At the DFT-r2SCAN level, Bi<sub>3</sub>PbPt<sub>4</sub>HfY<sub>3</sub> [P-43m, cubic] shows a net magnetic moment μ of 0.0 μB/atom.
According to DFT-r2SCAN, TaCoNaS<sub>3</sub> [P3m1, trigonal] has a net magnetic moment μ of 0.0 μB/atom.
At the r²SCAN+rVV10 level, CuSrLi<sub>3</sub>Te<sub>3</sub> [R3m, rhombohedral] shows a net magnetic moment μ of 0.0 μB/atom.
According to r²SCAN+rVV10, RuTiTeO<sub>7</sub> [P2<sub>1</sub>2<sub>1</sub>2<sub>1</sub>, orthorhombic] has a net magnetic moment μ of 0.0 μB/atom.
According to r²SCAN+rVV10, RuY<sub>2</sub>O<sub>7</sub> [P2<sub>1</sub>, monoclinic] has a net magnetic moment μ of 0.0 μB/atom.
According to r²SCAN+rVV10, SrHfSe3 [Cmcm] has a net magnetic moment μ of 0.0 μB/atom.
At the DFT-r2SCAN level, Pd<sub>3</sub>Ni<sub>2</sub> [P-3m1, trigonal] shows a net magnetic moment μ of 0.0 μB/atom.
According to r²SCAN+rVV10, GeSbAsSe5 [P212121] has a net magnetic moment μ of 0.0 μB/atom.
According to DFT-r2SCAN, IrMnCsH<sub>6</sub> [P2<sub>1</sub>/c, monoclinic] has a net magnetic moment μ of 0.0 μB/atom.
At the DFT-r2SCAN level, MoLi<sub>2</sub>Te<sub>3</sub> [Pc, monoclinic] shows a net magnetic moment μ of 0.0 μB/atom.
At the DFT-r2SCAN level, WCs<sub>4</sub>S<sub>5</sub> [P2<sub>1</sub>/m, monoclinic] shows a net magnetic moment μ of 0.0 μB/atom.
According to r²SCAN+U, FeSrSi<sub>2</sub>O<sub>6</sub> [Ama2, orthorhombic] has a net magnetic moment μ of 0.0 μB/atom.
At the r²SCAN+D4 level, Ge3As2Se6 [R-3m] shows a net magnetic moment μ of 0.0 μB/atom.
At the DFT-r2SCAN level, IrCuO<sub>3</sub> [Fd-3m, cubic] shows a net magnetic moment μ of 0.4 μB/atom.
At the r²SCAN+U+rVV10 level, Mn3Si6O16 [P1] shows a net magnetic moment μ of 0.0 μB/atom.
According to r²SCAN+rVV10, Ru<sub>3</sub>MgSb<sub>3</sub> [P6<sub>1</sub>, hexagonal] has a net magnetic moment μ of 0.0 μB/atom.
At the DFT-r2SCAN level, Mo<sub>4</sub>Al<sub>6</sub>La<sub>10</sub>Sr<sub>2</sub>Ba<sub>3</sub>O<sub>35</sub> [Immm, orthorhombic] shows a net magnetic moment μ of 0.0 μB/atom.
At the DFT-r2SCAN level, Be<sub>2</sub>P [Fm-3m, cubic] shows a net magnetic moment μ of 0.0 μB/atom.
At the DFT-r2SCAN level, NbMg [P4/nmm, tetragonal] shows a net magnetic moment μ of 0.0 μB/atom.
According to DFT-r2SCAN, AgLiGeO<sub>2</sub> [Iba2, orthorhombic] has a net magnetic moment μ of 0.0 μB/atom.
According to DFT-PBEsol, Li4Co4RuSi [P2/m] has a net magnetic moment μ of 0.5 μB/atom.
According to r²SCAN+rVV10, HfPdBi<sub>2</sub>Se<sub>6</sub> [P3, trigonal] has a net magnetic moment μ of 0.0 μB/atom.
At the r²SCAN+U level, Ti5V14O24 [P-3m1] shows a net magnetic moment μ of 0.0 μB/atom.
According to DFT-r2SCAN, Al<sub>2</sub>CoMn [P4/mmm, tetragonal] has a net magnetic moment μ of 0.6 μB/atom.